DFT results

With r2SCANh, we obtain for La₃Bi₅O₁₂ in No. 2 a calculated smallest direct gap of 2.97 eV, a volumetric mass density of 7.74 g/cm³ and a ΔE vs. competing phases of 33 meV/atom.
Calculations on MgAl₂Se₄ in No. 7 with HSE06 yield a calculated smallest direct gap of 3.76 eV and a calculated fundamental gap including spin–orbit effects of 3.65 eV.
With HSE06, we obtain for ZnSnSbP in No. 9 a calculated smallest direct gap of 0.93 eV and a calculated fundamental gap including spin–orbit effects of 0.85 eV.
Calculations on CuBe₂ScO₄ in No. 164 with r²SCAN yield a calculated smallest direct gap of 2.21 eV.
With HSE06, we obtain for HgZnSeS in R3m a calculated smallest direct gap of 1.23 eV and a calculated fundamental gap including spin–orbit effects of 1.18 eV.
Experiment gives Ca2Si (Pnma) a band gap of 0.9 eV (298 K) and a density of 2.12 g/cm³ (X-ray density). Calculations on Ca₂Si in No. 194 with HSE06+D3 yield a calculated smallest direct gap of 0.89 eV, a volumetric mass density of 2.01 g/cm³ and a ΔE vs. competing phases of 576 meV/atom.
Calculations on ordered SiTe₁.₅Se₀.₅ in No. 82 with HSE06 yield a calculated smallest direct gap of 2.49 eV.
With r²SCAN, we obtain for CdZnSi₂P₄ in No. 7 a calculated smallest direct gap of 1.87 eV and a calculated fundamental gap including spin–orbit effects of 1.83 eV.
Calculations on BaTiN₂ in No. 146 with HSE06 yield a calculated smallest direct gap of 1.80 eV.
Calculations on HAsO₃ in No. 15 with HSE06 yield a calculated smallest direct gap of 4.74 eV.
With r²SCAN, we obtain for YAl₃C₃ in No. 194 a calculated smallest direct gap of 1.23 eV.
Calculations on Na₂PoO₄ in No. 60 with HSE06 yield a calculated smallest direct gap of 2.30 eV.
With HSE06, we obtain for Ba3Ge4Se in Pnma a calculated smallest direct gap of 1.47 eV and a calculated fundamental gap including spin–orbit effects of 1.47 eV.
With HSE06, we obtain for Ca₂CdO₃ in No. 12 a calculated smallest direct gap of 4.27 eV and a calculated fundamental gap including spin–orbit effects of 4.00 eV.
With HSE06, we obtain for KCa₂Mo₂O₈(OH)·H₂O in No. 8 a calculated smallest direct gap of 6.03 eV, a calculated fundamental gap including spin–orbit effects of 5.99 eV, a volumetric mass density of 3.03 g/cm³ and a ΔE vs. competing phases of -4 meV/atom.
Calculations on Y₃InSe₅ in No. 10 with HSE06 yield a calculated smallest direct gap of 1.19 eV.
Measurements on AlSb (zincblende, F-43m) find a smallest direct gap of 2.3 eV (0 K, at zone centre) and a band gap of 1.6 eV (0 K). Calculations on wurtzite AlSb in No. 186 with HSE06 yield a calculated smallest direct gap of 1.62 eV and a calculated fundamental gap including spin–orbit effects of 1.38 eV.
With HSE06, we obtain for LiDyS₂ in No. 166 (remark: 4f levels left out) a calculated smallest direct gap of 3.92 eV.
Calculations on Pd₂PtSe₃ in No. 135 with HSE06 yield a calculated smallest direct gap of 1.04 eV.
Calculations on Na₃LiGa₃Ge₃O₁₂(OH) in No. 161 with HSE06 yield a calculated smallest direct gap of 4.15 eV and a calculated fundamental gap including spin–orbit effects of 4.14 eV.
With HSE06, we obtain for Na₃Ge₃TaSi₂O₁₄ in No. 150 a calculated smallest direct gap of 4.93 eV and a calculated fundamental gap including spin–orbit effects of 4.68 eV.
With HSE06, we obtain for Mg₃TeO₆ in No. 148 a calculated smallest direct gap of 5.42 eV and a calculated fundamental gap including spin–orbit effects of 5.18 eV.
Measurements on Bi2S3 (Pnma) find a smallest direct gap of 1.7 eV (electrodeposited film). Calculations on Bi₂S₃ in No. 166 with r2SCAN+rVV10 yield a calculated smallest direct gap of 0.98 eV.
With HSE06, we obtain for LaTa₇O₁₉ in No. 188 a calculated smallest direct gap of 4.73 eV and a calculated fundamental gap including spin–orbit effects of 4.59 eV.